Simulation summary

Crystal & Space group & Theory & Remark & Result \\
\hline
Mg2CrO2(BO3) & Pbam & r2SCAN+U & - & elastic stiffness C44 50.8 GPa; elastic stiffness C55 81.8 GPa; elastic stiffness C66 140 GPa \\
thallium antimony telluride (TlSbTe$_{2}$) & R$\bar{3}$m & r2SCAN+rVV10 & - & electron DOS effective mass 0.12 mₑ; effective density of states at the conduction band edge at 300 K 9.9e+17 cm⁻³; CB1–CB2 separation 0.53 eV; effective mass of holes 0.12 mₑ; m*$_{DOS}$,h 0.10 mₑ; N$_{V}$ (300 K) 8.3e+17 cm⁻³ \\
Y-Rh-Ag compound YRh$_{4}$Ag & F$\bar{4}$3m & r2SCAN & - & intensity reflection coefficient at 450 nm 57 %; intensity reflection coefficient at 550 nm 63 %; intensity reflection coefficient at 633 nm 66 %; intensity reflection coefficient at 650 nm 68 % \\
RbLi6NpO6 & R-3m & r2SCAN & - & magnetic polarization J 0.15 T \\
Mg2Ru2Ga & P4/mbm & r2SCAN & - & mean Bader atomic volume of magnesium 6.2 Å³; mean Bader atomic volume of ruthenium 26.7 Å³; mean Bader atomic volume of gallium 18.3 Å³ \\
Ti$_{4}$Ga$_{2}$AlGe$_{5}$ (titanium gallium aluminum germanide) & I$\bar{4}$m2 & r2SCAN & - & dip position in the reflection spectrum 420 nm; reflectance at the dip minimum 48 % \\
ZnInSnCl$_{5}$ (zinc indium tin chloride) & C2/c & HSE06 & - & theoretical min. direct gap 3.91 eV; theoretical band gap with SOC 3.71 eV; theoretical smallest direct gap including spin–orbit coupling (SOC) 3.86 eV \\
Ni-Cu-Ga compound Ni$_{9}$Cu$_{2}$Ga & P4/mmm & r2SCAN & - & imaginary part of the dielectric constant due to interband transitions at 0.5 eV 94; imaginary part of the dielectric constant due to interband transitions at 0.75 eV 68; imaginary part of the dielectric constant due to interband transitions at 1 eV 44; imaginary part of the dielectric constant due to interband transitions at 1.25 eV 31; imaginary part of the dielectric constant due to interband transitions at 1.5 eV 22; imaginary part of the dielectric constant due to interband transitions at 2 eV 18 \\
Sc$_{3}$TiC$_{2}$Se$_{2}$ & P3m1 & r2SCAN & - & theoretical band gap 0.00 eV \\
Cs$_{4}$ReO$_{5}$ (cesium rhenium oxide) & I4 & r2SCAN+rVV10 & - & average electron effective mass 5.50 mₑ \\
C$_{14}$H$_{10}$N$_{2}$O & P2$_{1}$ & r2SCAN+rVV10 & - & H–O nearest-neighbor distance 1.01 Å; C–H nearest-neighbor distance 1.08 Å; C–N nearest-neighbor distance 1.16 Å; C–O nearest-neighbor distance 1.33 Å; first-neighbor distance r(C–C) 1.38 Å \\
CsLiYBr$_{5}$ (cesium lithium yttrium bromide) & C2/c & r2SCAN+rVV10 & - & average electron effective mass 1.80 mₑ \\
C$_{10}$H$_{10}$Cl$_{2}$N$_{2}$O & P$\bar{1}$ & r2SCAN+rVV10 & - & electron DOS effective mass 5.9 mₑ; effective density of states at the conduction band edge at 300 K 3.6e+20 cm⁻³; CB1–CB2 separation 0.12 eV; effective mass of holes 4.0 mₑ; m*$_{DOS}$,h 5.9 mₑ; N$_{V}$ (300 K) 3.6e+20 cm⁻³ \\
La$_{2}$FeAuN (lanthanum iron gold nitride) & P4/mmm & r2SCAN & - & magnetic moment per atom 0.00 Bohr magnetons per atom \\
Tl2CeOs3O12 & R-3m & HSE06 & - & magnitude of the largest Os magnetic moment within atomic spheres 0.95 μB; magnitude of the largest O magnetic moment within atomic spheres 0.16 μB \\
Pd2O3 & C2/m & r2SCAN & - & bulk modulus K 182 GPa \\
RaLa$_{2}$Mn$_{2}$O$_{7}$ (radium lanthanum manganese oxide) & I4/mmm & r2SCAN+U & - & magnetic polarization J 0.57 T; spin polarization P at the Fermi energy 100 % \\
ThTl$_{2}$Br$_{4}$Cl$_{2}$ & C2/m, #12 & r2SCAN+rVV10 & - & E_above_hull 43 meV atom⁻¹; cohesive energy (E$_{coh}$) 3.84 eV atom⁻¹; mass density 5.68 g/cm³; formation energy per atom including spin-orbit coupling -1.622 eV atom⁻¹ \\
Zr-Nb-Al compound ZrNbAl$_{2}$ & Pnma & r2SCAN & metallic, and in good metals electrons carry most of the heat & K/G 1.81; longitudinal wave speed c$_{L}$ 6.28 km/s; transverse speed of sound 3.54 km/s; average elastic wave velocity v$_{m}$ 3.94 km/s; T$_{Debye}$ 444 K; minimum lattice contribution to the thermal conductivity 1.1 W/(m K) \\
NaNpF$_{6}$ (sodium neptunium fluoride) & Fm$\bar{3}$m & r2SCAN shifted to the HSE06 gap & - & direct absorption onset at α = 10 μm⁻¹ 6.58 eV; direct optical absorption coefficient α at λ = 589 nm 0.00 per μm; limiting efficiency of a 0.5-micrometre-thick solar cell based on the direct absorption spectrum 0.1 % \\
Ni2CoGe & I4/mmm & r2SCAN & - & volume 11.2 Å³ per atom \\
Cs$_{4}$IrO$_{5}$ (cesium iridium oxide) & I4 & r2SCAN & - & m$_{e}$* in the ab plane 5.7 mₑ; effective mass of electrons along the crystallographic c axis 3.1 mₑ \\
AcAg$_{2}$Ge$_{2}$ (actinium silver germanide) & I4/mmm & r2SCAN & - & imaginary part of the dielectric constant due to interband transitions at 0.5 eV 9.9; imaginary part of the dielectric constant due to interband transitions at 0.75 eV 31; imaginary part of the dielectric constant due to interband transitions at 1 eV 34; imaginary part of the dielectric constant due to interband transitions at 1.25 eV 21; imaginary part of the dielectric constant due to interband transitions at 1.5 eV 17; imaginary part of the dielectric constant due to interband transitions at 2 eV 12 \\
La-Al compound La$_{4}$Al & I4/m & r2SCAN & - & imaginary part of the dielectric constant due to interband transitions at 3 eV 9.1; imaginary part of the dielectric constant due to interband transitions at 5 eV 4.5 \\
C24H34N4NiS4 & P-1 & r2SCAN+rVV10 & - & effective mass of electrons at an angle of 22° to [110] 23 mₑ \\
Li$_{2}$Ni$_{3}$AsO$_{8}$ & R$\bar{3}$ & r2SCAN+U & - & ΔE$_{f}$ -1.47 eV atom⁻¹ \\
thallium formate (TlHCO$_{2}$) & Pnna & r2SCAN & - & electric field gradient (EFG) V$_{zz}$ at thallium nuclei -11.1 ×10²¹ V/m²; EFG asymmetry (Tl) 0.43; electric field gradient (EFG) V$_{zz}$ at hydrogen nuclei 2.49 ×10²¹ V/m²; EFG asymmetry (H) 0.03; modulus of the hydrogen nuclear quadrupole coupling e²Qq/h 0.172 MHz; highest H NQR frequency 0.130 MHz \\
Sr-In compound SrIn$_{3}$ & P6$_{3}$/mmc & r2SCAN & - & modulus of the indium nuclear quadrupole coupling e²Qq/h 46.5 MHz; highest In NQR frequency 7.49 MHz \\
Y$_{2}$MgPd$_{3}$Ge$_{4}$ (yttrium magnesium palladium germanide) & P$\bar{4}$m2 & r2SCAN & - & density of states at the Fermi energy 0.32 per eV per atom \\
K2NdHoTe4 & P2/m & HSE06 & 4f levels left out & theoretical band gap 1.86 eV \\
TaNi14Ga & P4/mmm & r2SCAN & - & first-neighbor distance r(Ni–Ni) 2.45 Å; Ni–Ga nearest-neighbor distance 2.51 Å; Ta–Ni nearest-neighbor distance 2.51 Å \\
La-Ni-Pt-Sn compound La$_{2}$NiPt$_{3}$Sn$_{4}$ & P$\bar{4}$m2 & r2SCAN & - & average net Bader charge per La atom 1.64 e; average net Bader charge per Ni atom -0.40 e; average net Bader charge per Pt atom -1.45 e; average net Bader charge per Sn atom 0.37 e \\